Within r2SCAN, Y₂Th₄O₁₁ in Cm is found to have a density of 8.25 g/cm³, an energy above competing phases of 119 meV/atom and a cohesive energy of 7.70 eV/atom.
LaY3P4 in C2/m was studied in r²SCAN+rVV10, where its density equals 4.59 g/cm³, its energy above competing phases equals 18 meV/atom, its cohesive energy equals 5.78 eV/atom and its states at Fermi level equals 0.07 per eV per atom.
Within r2SCAN, HfIrPt₂ in P4/mmm is found to have a density of 20.04 g/cm³, an energy above competing phases of 23 meV/atom, a cohesive energy of 7.24 eV/atom and a states at Fermi level of 0.64 per eV per atom.
Within r2SCAN, Ba₂LaNbO₆ in P2₁/c is found to have a density of 6.18 g/cm³ and a cohesive energy of 6.44 eV/atom.
Ti₂N in P3̄1m was studied in r2SCAN, where its density equals 4.99 g/cm³, its cohesive energy equals 6.11 eV/atom and its states at Fermi level equals 0.70 per eV per atom. Experimentally, Ti2N (P42/mnm) has a density of 4.913 g/cm³ (X-ray density).
Within r²SCAN+U, CsScCrF₆ in I4̄m2 is found to have a density of 3.66 g/cm³ and an energy above competing phases of 80 meV/atom.
CsTl₄I₅ in R3̄m was studied in r²SCAN+rVV10, where its density equals 6.79 g/cm³, its energy above competing phases equals 18 meV/atom and its cohesive energy equals 2.67 eV/atom.
orthorhombic CsAgCl₂ was studied in rev-vdW-DF2, where its density equals 4.41 g/cm³ and its energy above competing phases equals -8 meV/atom.